We ran PBE+D3(BJ) on a (11-20)-oriented InAlAsSb surface (R3m) (d_slab = 8.6 Å) and found that its electron affinity is 4.00 eV.